Calculated properties

At the vdW-DF3-opt2 level, ZnCuO2 (P4/mmm, #123) shows a transverse elastic wave velocity in the polycrystal of 2.792 km s⁻¹ and a Debye temperature ΘD from the average sound velocity of 440.8 K.
According to PET-MAD-S 1.6 (machine-learned potential), CdHg3Sn2Si2P8 (C2, #5) has a transverse elastic wave velocity in the polycrystal of 2.387 km s⁻¹ and a Debye temperature ΘD from the average sound velocity of 277.7 K.
According to DFT-PBEsol, Sr3Au2Pb4 (C2/m) has a transverse elastic wave velocity in the polycrystal of 1.400 km s⁻¹ and a Debye temperature ΘD from the average sound velocity of 150.7 K.
At the PET-OMat-S (machine-learned potential) level, Ta5VFeIr (Pmm2, #25) shows a transverse elastic wave velocity in the polycrystal of 2.445 km s⁻¹ and a Debye temperature ΘD from the average sound velocity of 321.2 K.
At the SevenNet-l3i5 (machine-learned potential) level, BaTaNb3O6 (I4/mmm) shows a transverse elastic wave velocity in the polycrystal of 3.220 km s⁻¹ and a Debye temperature ΘD from the average sound velocity of 448.9 K.
At the SevenNet-l3i5 (machine-learned potential) level, V6Cr3MoAl2 (I4mm, #107) shows a transverse elastic wave velocity in the polycrystal of 2.883 km s⁻¹ and a Debye temperature ΘD from the average sound velocity of 406.4 K.
According to PET-OMat-S (machine-learned potential), Pt4TiPd3Si2Ge2 (I4mm, #107) has a transverse elastic wave velocity in the polycrystal of 1.749 km s⁻¹ and a Debye temperature ΘD from the average sound velocity of 233.9 K.
According to MACE-MPA-0 (machine-learned potential), Sc8Se5S (Immm, #71) has a transverse elastic wave velocity in the polycrystal of 2.851 km s⁻¹ and a Debye temperature ΘD from the average sound velocity of 339.9 K.
According to DFT (r2SCAN), Lu2Sc4Al2N (I4/mmm) has a transverse elastic wave velocity in the polycrystal of 3.151 km s⁻¹ and a Debye temperature ΘD from the average sound velocity of 380.7 K.
At the PET-MAD-S 1.6+D3(BJ) (machine-learned potential) level, Ba4TeSeH4 (Cmmm, #65) shows a transverse elastic wave velocity in the polycrystal of 2.044 km s⁻¹ and a Debye temperature ΘD from the average sound velocity of 230.5 K.
According to DFT-PBEsol, HfZrPd2Ge2 (Pmn21, #31) has a transverse elastic wave velocity in the polycrystal of 2.857 km s⁻¹ and a Debye temperature ΘD from the average sound velocity of 371.8 K.
According to EAM (force field), FePd4Co3Pt (Cm, #8) has a transverse elastic wave velocity in the polycrystal of 2.301 km s⁻¹ and a Debye temperature ΘD from the average sound velocity of 325.7 K.
At the PET-OMat-S (machine-learned potential) level, La4PdPt3Ge4N4 (I-42m, #121) shows a transverse elastic wave velocity in the polycrystal of 2.146 km s⁻¹ and a Debye temperature ΘD from the average sound velocity of 274.8 K.
According to DFT-PBEsol, K3H2F (Immm, #71) has a transverse elastic wave velocity in the polycrystal of 2.666 km s⁻¹ and a Debye temperature ΘD from the average sound velocity of 320.4 K.
According to PET-OMat-S (machine-learned potential), BaAu2SnSeS3 (P1) has a transverse elastic wave velocity in the polycrystal of 1.161 km s⁻¹ and a Debye temperature ΘD from the average sound velocity of 127.3 K.
At the PET-OMAD-S (machine-learned potential) level, Y4Se3STe2 (C2, #5) shows a transverse elastic wave velocity in the polycrystal of 2.199 km s⁻¹ and a Debye temperature ΘD from the average sound velocity of 233.5 K.
According to PET-OMat-S (machine-learned potential), HgMg2Zn2SeTe4 (Cm, #8) has a transverse elastic wave velocity in the polycrystal of 1.770 km s⁻¹ and a Debye temperature ΘD from the average sound velocity of 186.6 K.
At the hybrid DFT (HSE06) level, CsKLiAlH6 (F-43m, #216) shows a transverse elastic wave velocity in the polycrystal of 2.309 km s⁻¹ and a Debye temperature ΘD from the average sound velocity of 321.7 K.
According to MACE-MPA-0 (machine-learned potential), ZrTiTa3Si4 (P21) has a transverse elastic wave velocity in the polycrystal of 3.377 km s⁻¹ and a Debye temperature ΘD from the average sound velocity of 441.0 K.
At the PET-MAD-S 1.6 (machine-learned potential) level, Sr4Cu3Pd (Pm, #6) shows a transverse elastic wave velocity in the polycrystal of 1.947 km s⁻¹ and a Debye temperature ΘD from the average sound velocity of 203.5 K.
According to PET-OMat-S (machine-learned potential), MgCd2Te2Se (P1, #1) has a transverse elastic wave velocity in the polycrystal of 1.675 km s⁻¹ and a Debye temperature ΘD from the average sound velocity of 174.0 K.
At the MACE-MPA-0 (machine-learned potential) level, V2WSi3Ge3 (C2, #5) shows a transverse elastic wave velocity in the polycrystal of 4.130 km s⁻¹ and a Debye temperature ΘD from the average sound velocity of 567.9 K.
At the DFT (r2SCAN) level, Pd2Ni3PtSi4 (Amm2) shows a transverse elastic wave velocity in the polycrystal of 2.498 km s⁻¹ and a Debye temperature ΘD from the average sound velocity of 360.5 K.
According to hybrid DFT (HSE06), La2AlGa (Cmcm, #63) has a transverse elastic wave velocity in the polycrystal of 2.509 km s⁻¹ and a Debye temperature ΘD from the average sound velocity of 279.4 K.